Formula & Case & Functional & Remark & Result \\
\hline
methylated a-SiO₂ slab modeling SiOCH, bearing 2.8 Si-CH₃ groups and 1.4 OH groups per nm² & reaction CoCp(CO)2 → Co(C5H5)(CO)* + CO (CoCp(CO)2 = dicarbonyl(cyclopentadienyl)cobalt), supercell area of 1.45 nm² & r2SCAN+rVV10 & one patch of a glass that a learned potential made; the slab may have a lower form & bond distance of the new Co-O bond in the final state 2.00 Å \\
amorphous Al2O3 with 7.2 OH per nm² & reaction CoCp(CO)2 → Co(CO)2* + C5H5* (CoCp(CO)2 = dicarbonyl(cyclopentadienyl)cobalt), 1.11 nm² cell & r2SCAN+rVV10 & one patch of a glass that a learned potential made; other bonds change too; the product is barely a minimum; the slab has a lower form & bond distance of the new Co-O bond in the final state 1.97 Å; bond distance of the new C-Al bond in the final state 2.15 Å \\